First-principles data

We ran optB86b-vdW on r2SCAN geometries on Y migration by the vacancy mechanism in Pd2Si (P-62m) (on Pd's site, paired with a vacancy of Pd) (remark: the same calculation in r2SCAN missed its lab check) and found that its Q at fixed vacancy concentration is 1.03 eV.
When the elementary step CF2O* + * → CF2* + O* on Pt(111) is calculated with harmonic transition-state theory on RPBE//rev-vdW-DF2, the 300 °C reverse rate constant per site at unit coverages, log10(k/s⁻¹) is 5.8 and the log10 of the reaction probability per gas-surface collision at 300 °C is -22.2.
We ran PBEsol ΔSCF on r2SCAN+rVV10 geometries on a Cl atom (bonded to Si, and to Hf of the surface; one of 2 alike) of intact adsorbed SiMe2Cl2 on amorphous HfO2 surface at a coverage of 6.7 OH per nm² (coverage 0.84 per nm²) (remark: its lab check passed, but had no case like this; one small patch, and a learned potential made the glass; at best metastable, as a reacted form is lower; a bond of the surface opens) and found that its BE(Cl 2p3/2) relative to E_vac of the surface prior to adsorption (single-line experimental calibration) is 202.93 eV.
We ran r2SCAN on HSE06 geometries on tellurium at the phosphorus position next to a missing phosphorus atom (TeP–VP) in cubic gallium phosphide (charge +1, spin 1/2, about C1 symmetry, nucleus: Te with 4 Ga at 2.62 to 2.89 Å, part of the defect, 4.24 Å from the atom with the most spin) (remark: this charge is never the stable one) and found that its site spin magnetisation (Voronoi-cell integration) is 0.012 electrons.
When vacancy-mediated migration of iridium in cobalt disilicide (Fm-3m) (starting from Ir on Si's site and a vacancy of Si, whose lowest pair has Ir moved to Co's site) is calculated with PBEsol on r2SCAN geometries (remark: not checked against measurements; the host rearranges differently round the pair and the lone vacancy), the binding energy of the solute–vacancy pair (positive values mean binding) is 0.43 eV.
When a Cl atom (in Cl3Si; bonded to Si, and to La of the surface; one of 3 alike) of reacted SiCl4 (split into Cl3Si (on La and O) and Cl (on La)) on adsorbate-free hexagonal La2O3(0001) (coverage 0.83 per nm²) is calculated with r2SCAN on r2SCAN+rVV10 geometries (remark: other products may be lower; a little less sure, as it converged slowly), the final-state partial charge on Cl from Bader analysis, including the charge of the core hole is 0.02 e and the core-hole-induced increase in the adsorbate's Bader electron count (overestimates CT) is 0.14.
When an O atom (bonded to 2 In and 2 Zn; 3.42 Å from the defect) at an O vacancy holding one H (charge +1; as H on metal; the missing O was bonded to 1 In, 1 Ga and 2 Zn; nearest metals Ga at 1.8 Å, Zn at 2.0 Å, In at 2.5 Å, Zn at 2.6 Å and Ga at 3.2 Å) in amorphous In-Ga-Zn-O (In:Ga:Zn = 1:1:4) is calculated with LAK on r2SCAN geometries (remark: such values missed their lab check; a learned potential made the glass), the oxygen-17 quadrupolar coupling C_Q is 2.81 MHz.
When the gas-phase ion-pair formation e⁻ + Ti(NMe2)2 → Ti(NMe2)⁻ + NMe2⁺ (rearranged) + e⁻ is calculated with r2SCAN-D4//ωB97X-D3(BJ) (remark: not checked against measurements), the 0 K thermochemical threshold energy is 8.99 eV.
When a Zn atom (bonded to 4 O; 3.50 Å from the defect) at interstitial H (charge +1; as a hydroxyl; nearest metals Zn at 2.4 Å, Zn at 2.5 Å, In at 2.7 Å, In at 2.7 Å and Zn at 3.0 Å) in a-InZnO (In:Zn = 1:2) is calculated with HSE06 on r2SCAN geometries (remark: such values missed their lab check; a learned potential made the glass), the ⁶⁷Zn quadrupolar coupling constant C_Q is -20.9 MHz.
We ran HSE06 on calcium at the gallium position next to a hydrogen interstitial defect (Ca(Ga)–H(i)) in α-gallium nitride (in its lowest form at each charge) (remark: a charge isn't stable at this strain; not checked against measurements) and found that its change in defect formation energy at -2% biaxial strain in the (001) plane for charge state +1, with the Fermi level at the VBM is 611 meV and its change in defect formation energy at +2% biaxial strain in the (001) plane for charge state +1, with the Fermi level at the VBM is -499 meV.
We ran HSE06 on oxygen vacancy in amorphous mixed In–W oxide, metal ratio In:W = 5:1 (mean over 7 sites with 4 In around the O site, Fermi level at the conduction band minimum, against ½O2) (remark: a learned potential made the glass; not checked against measurements; single trapped electrons weren't searched, and may be lower in hybrids) and found that its E^f (q = +2) is 3.31 eV.
When the reaction O-InMe2* + N2O → O-InMe(OMe)* + N2 (oxidant's insertion; following O-H* + InMe3 → O-InMe2* + CH4; the grafted In is bonded to one O and one OH of the surface) on α-cristobalite SiO2(101) with 4.9 single silanols per nm² (1.63 nm² cell) is calculated with r2SCAN+rVV10 (remark: charges from the smooth valence density), the Bader atomic charge on the reacting In centre at the saddle point is 1.57 e, the Bader atomic charge on the reacting C centre at the saddle point is -0.20 e, the Bader atomic charge on the reacting N centre at the saddle point is -0.02 e and the Bader atomic charge on the reacting O centre at the saddle point is -0.56 e.
When decohesion between adjacent (001) planes in diplatinum silicide (I4/mmm) (cut between atomic planes 1.49 Å apart, with Si outermost on one side and Pt on the other) is calculated with r2SCAN, the cohesive stress at a rigid separation of 1.4 Å is 14.0 GPa, the cohesive stress at a rigid separation of 1.9 Å is 7.06 GPa, the cohesive stress at a rigid separation of 2.6 Å is 2.79 GPa and the cohesive stress at a rigid separation of 3.6 Å is 0.65 GPa.
We ran r2SCAN on interstitial C next to a vacancy of Al in Al3V (I4/mmm) (vacancy on the 2b Al site, D022 structure) and found that its point-defect relaxation volume from a 256-site supercell calculation is 1.3 Å³, its shortest defect–V distance is 1.93 angstrom and its offset of the C atom from the centre of the vacant lattice site is 1.78 angstrom.
We ran ωB97M-V/SMD//B3LYP-D4 on the second intermediate in the aqueous cleavage of the Si-N bond of Si(NH2)3-NH2 (a cluster model of silicon nitride) by F⁻ (6 further explicit waters, etchant at 1 mol/L, associative path; at this point: adduct) and found that its Wiberg index of the scissile Si–N bond to the leaving group is 0.42, its q_IAO(central Si) is 1.77 e, its IAO-derived partial atomic charge on the N being displaced is -0.78 e and its Wiberg bond order (WBO) of the new silicon–fluorine bond is 0.47.
When an ordered monolayer of the alkyne C20H38 (R-C≡CH → RCC* + ½ H2, R = octadecyl) on bare Al(111) (4.84 molecules per nm², 1 per cell) is calculated with rev-vdW-DF2 (remark: not checked against measurements), the WF of the uncoated surface is 4.32 eV.
When an O atom (bonded to 2 Ga; to 2 In and 2 Ga without the defect; 2.70 Å from the defect) at an O vacancy with one H 2.9 Å away (charge -1; as H on metal; the missing O was bonded to 2 In and 2 Ga; the metals nearest to the vacant site are Zn at 0.9 Å, In at 2.2 Å, In at 2.4 Å, Ga at 2.6 Å and Zn at 3.4 Å) in amorphous In-Ga-Zn-O (In:Ga:Zn = 2:3:1) is calculated with r2SCAN (remark: not checked against measurements; a learned potential made the glass; metals trap two of the electrons, and in HSE06 such forms are almost never as stable as charge +1; without the cell's charged background, about 0.2 eV higher per unit of positive charge; with the core hole its sign may differ), the initial-state ΔBE(O 1s) vs. the O mean in the defect-free film is -0.69 eV and the initial-state ΔBE(O 1s) vs. the same atom without the defect is -0.11 eV.
We ran ωB97M-V/SMD//B3LYP-D4 on Si–Si bond cleavage in the silicon cluster model SiH(OH)2-SiH3 by HF and H3O⁺ in aqueous solution (3 further explicit waters, etchant at 1 mol/L, its parts already together, associative path) (remark: this method missed its lab check) and found that its relative Gibbs energy of the pre-reactive complex (25 °C, separated reactants as zero) is 16.9 kJ mol⁻¹, its Gibbs free energy of the first transition state (Si-F bond formation and 2 H transfers) relative to the separated reactants at 25 °C is 65.6 kJ mol⁻¹, its ΔG of the first intermediate (adduct) vs. separated reactants at 25 °C is 51.8 kJ mol⁻¹, its relative Gibbs energy of TS2 (Si-Si cleavage, 25 °C, separated reactants = 0) is 97.4 kJ mol⁻¹, its free energy of intermediate 2, with the bond cleaved and a new group on the centre, relative to the isolated reactants at 25 °C is 76.7 kJ mol⁻¹ and its relative Gibbs energy of the post-reaction complex (25 °C, separated reactants as zero) is -116.8 kJ mol⁻¹.
We ran PBE0-D3(BJ)/SMD//B3LYP-D4 on the aqueous reaction of H3PO4 with SiF3–N(SiH3)2 (a molecular model of silicon nitride) to cleave the Si–N linkage (6 further explicit waters, etchant at 1 mol/L, associative path) (remark: this method missed its lab check) and found that its relative Gibbs energy of the pre-reactive complex (25 °C, separated reactants as zero) is 33.1 kJ mol⁻¹, its free energy of TS1 (Si–O formation with H transfer) relative to the isolated reactants at 25 °C is 38.3 kJ mol⁻¹, its ΔG of the first intermediate (adduct) vs. separated reactants at 25 °C is 6.7 kJ mol⁻¹, its relative free energy of the second transition structure (H transfer) at 25 °C, with the sum of the isolated reactants set to zero is 34.7 kJ mol⁻¹, its Gibbs free energy of the second intermediate (adduct) relative to the separated reactants at 25 °C is 16.0 kJ mol⁻¹ and its ΔG(TS3, Si–N cleavage) vs. separated reactants at 25 °C is 34.5 kJ mol⁻¹.
When an H atom (of a hydroxyl; nearest O at 0.997 and 1.67 Å; its O has Ga at 1.91 Å (which has 4 O), Ga at 1.94 Å (5 O)) at interstitial H (charge +1; as a hydroxyl; nearest metals Ga at 2.4 Å, Ga at 2.5 Å, Ga at 2.5 Å, Zn at 2.6 Å and In at 3.1 Å) in amorphous In-Ga-Zn-O (In:Ga:Zn = 1:3:2) is calculated with r2SCAN (remark: such values missed their lab check, which had only other elements; a learned potential made the glass), the electric quadrupole coupling constant C_Q of the ²H nucleus is 0.197 MHz and the asymmetry parameter η of the electric field gradient tensor is 0.07.
We ran ωB97M-V/SMD//B3LYP-D4 on Sn–O bond cleavage in the tin silicate cluster model SnF3–OSi(OH)3 by aqueous H2O2 with the reagent's O–O bond left intact (3 further explicit waters, etchant at 1 mol/L, a path on which the metal first binds the new group) (remark: this method missed its lab check; includes the metal's uptake of water; the metal may hold too few waters; forms with a further bridge, which can be much lower, were left out) and found that its relative Gibbs energy of the post-reaction complex (25 °C, separated reactants as zero) is -94.9 kJ mol⁻¹.
When a C atom (in C12H9Co2O6; bonded to O and Co, and to O and Ru of the surface) of reacted dicobalt hexacarbonyl tert-butylacetylene (split into C12H9Co2O6 (on O and Ru) and H (on Ru)) on O-precovered Ru(0001) (0.25 ML, hcp sites, 2×2) (coverage 0.57 per nm²) is calculated with r2SCAN ΔSCF on r2SCAN+rVV10 geometries (remark: its lab check passed, but had no case like this; other products may be lower), the C 1s BE (vs. EF, one-point calibration to experiment) is 286.41 eV.
We ran r2SCAN+rVV10 on r2SCAN geometries on an interstitial Sb solute atom in amorphous Si:H with c_H = 10 at.% (charge +1, mean over cells) (remark: not checked against measurements; a learned potential made the glass; a saddle is unconfirmed; a lower path may be missing; the glass settles at the lowest site, which raises the barrier) and found that its barrier to diffuse 10 Å from its lowest-energy site is 3.23 eV.
We ran PBEsol on the band of the Al-N stretch of NH2 bonded to Al (mixed with the motion of the slab's own bonds; rock of NH2 bonded to Al; 4 modes per cell) at the reacting site before the step N-H* + Hf(NMe2)4 → N-Hf(NMe2)3* + HNMe2 on AlN(10-10) passivated with one NH2 group on every outermost Al and one H atom on every outermost N (0.9 nm² cell) and found that its mean harmonic wavenumber weighted by IR intensity is 707 cm^-1.
When In on Zn's site in MgZnO2 (Pmc21) (an ordered alloy) is calculated with r2SCAN, the shortest In–O bond length, q = +1 is 2.05 angstrom and the off-centre displacement of the In atom at charge +1 is 0.05 angstrom.
When the reaction AlI3* → AlI2* + I* on Al-terminated θ-CuAl2(001) precovered with 2.2 acac per nm² (1.83 nm² cell, acac: acetylacetonate) is calculated with harmonic transition-state theory on rev-vdW-DF2 (remark: this method missed its lab check on clean surfaces' barriers; the layer has a lower arrangement that the search missed; the surface itself rearranges; the layer rearranges into a higher form than its reference, and a lower one may exist; may be too fast, as any rise to the separated fragments isn't counted), the common logarithm of the reaction probability per surface collision from the gas phase at 300 °C, layer blocking not included is 0.0.
When tin (I41/amd) (white-tin-type structure, in tension along [100], other stresses relaxed) is calculated with RPBE (remark: so low a stress is rough, and there may be a later peak; the structure may change to another form before the highest stress; past the peak, where the crystal may have given way), the true axial stress σt under 1.94% tensile strain is 0.06 GPa.
When a Si atom (bonded to H and 3 N, and to O of the surface) of intact adsorbed SiH(NMe2)3 on clean (-111) face of ZrO2 in the monoclinic phase (coverage 0.75 per nm²) is calculated with r2SCAN on r2SCAN+rVV10 geometries, the net Bader charge of the silicon atom in the ground state is 2.99 e, the final-state partial charge on Si from Bader analysis, including the charge of the core hole is 2.67 e and the core-hole-induced increase in the adsorbate's Bader electron count (overestimates CT) is 0.31.
We ran HSE06 on Cu on Si's site in zinc-blende SiGe (F-43m) (an ordered alloy, net spin 1 μB at charge 0 and 0 μB at charge -1) (remark: the spin is unsure; a lower electronic state was found; the carrier changes its orbital on the way; from an extrapolated curve; such barriers missed their lab check, and real ones can be far lower) and found that its classical hole capture barrier at charge -1 from the configuration coordinate diagram is 0.18 eV.
We ran RPBE on r2SCAN geometries on Pd on N's site in NbN (P-6m2) (rich limits set by the pure elements or spontaneous vacancies, ignoring other compounds) (remark: not checked against measurements) and found that its Pd impurity formation energy in the Nb-rich limit, referenced to bulk Pd is 6.43 eV and its Pd impurity formation energy in the N-rich limit, referenced to bulk Pd is 8.34 eV.
When a Zn atom (bonded to 4 O at 1.93 to 1.98 Å) in amorphous In-Ga-Zn oxide (In:Ga:Zn = 5:1:6) (defect-free, quenched sample 7) is calculated with r2SCAN (remark: such values missed their lab check; a learned potential made the glass), the ⁶⁷Zn quadrupolar coupling constant C_Q is 17.2 MHz and the asymmetry parameter η of the electric field gradient tensor is 0.78.
We ran r2SCAN on a potassium interstitial defect (K(i)) in Al7BN8 (Cm) (an ordered alloy) (remark: the guest may have taken a host atom's site; this charge state isn't settled; may be far off, from a poor partition) and found that its Bader charge of the K atom in charge state -1 is 0.68 e and its Bader charge of the K atom in charge state -3 is 0.68 e.